Simulation summary

Crystal	Symmetry	System	Method	Remark	Result	lab value
Pd$_{4}$Ta	#87	-	DFT (PBEsol)	-	lowest optical phonon at the zone centre (negative if imaginary) 119.1 cm⁻¹	-
PtScLiSi	#216	+2% biaxial (001) strain at constant perpendicular cell length	hybrid DFT (HSE06)	-	calculated smallest direct gap 1.931 eV	-
SnZrS$_{2}$Te$_{2}$	#156	ε_[11-20] = +1.5%, uniaxial	r2SCAN+D3(BJ)	-	volume 27.4 Å³ per atom	-
B1 caesium bromide	-	-	DFT (LDA)	-	transverse speed of sound in a polycrystal 1.259 km/s; elastic Debye temperature 119.8 K	CsBr (CsCl type, Pm-3m): transverse speed of sound 1.413 km/s (single crystal, 286 K, Hill average of single-crystal constants, ultrasonic pulse), Debye temperature 136.7 K (single crystal, 298 K, from elastic constants, Hill average of single-crystal constants, ultrasonic pulse)
Re$_{2}$VNb	#225	-	DFT (r2SCAN)	-	density 14.24 g/cm³; mean distance to the nearest neighbour 2.694 Å; lattice constant a 6.221 Å; mean distance from the Re site to its 8 nearest neighbours 2.694 Å	-
In$_{4}$P$_{2}$NSb	#25	-	PET-OMAD-S (machine-learned potential)	-	shear modulus (Hill average) 28.13 GPa; Young's modulus (Hill average) 73.70 GPa; highest zone-centre vibration of the computed cell 473.7 cm⁻¹; energy of mixing from In4N3Sb and In4P3Sb in the Pmm2 structure 30.79 meV/atom; Poisson's ratio (Hill average) 0.310; Vickers hardness (empirical estimate) 4.248 GPa	-
rhombohedral BaTiO3	R3m	-	DFT (PBEsol)	doubtful: two programs disagree under PBEsol	static permittivity 56.9	static permittivity 500 (trigonal, 173 to 203 K, approximate, below 1e8 Hz)
TlAlP$_{2}$	#122	-	DFT (r2SCAN)	without LO-TO splitting	top optical phonon 444 cm⁻¹	-
PbZn3SSe3	Cm	-	DFT (PBEsol)	-	static permittivity 14.3	-
WMo$_{3}$N$_{2}$	#25	ε_[001] = -1%, uniaxial	hybrid DFT (HSE06)	-	volume 11.7 Å³ per atom	-
ScAlN2	P-4m2	-2% biaxial strain in the (001) plane	WC	-	energy relative to the unstrained cell 5.675 meV/atom; mean in-plane stress, positive in tension -3.858 GPa	-
Ga$_{3}$InN$_{4}$	#160	-	hybrid DFT (HSE06)	-	volume 12.4 Å³ per atom	-
InNi$_{2}$Ti$_{2}$Sb	#122	-	DFT (r2SCAN)	doubtful	mean electron mass 0.76 electron masses	-
NaGaO$_{2}$ (sodium metagallate)	#122	(100) biaxial strain, ε = -3%	DFT (r2SCAN)	-	calculated band gap 3.52 eV	-
Li$_{3}$NbO$_{4}$ (trilithium niobate)	#139	(110) biaxial strain, ε = -1.5%	DFT (r2SCAN)	-	calculated smallest direct gap 1.664 eV	-
IrTi$_{4}$	#87	-	DFT (r2SCAN)	-	lowest optical phonon at the zone centre (negative if imaginary) 148.7 cm⁻¹	-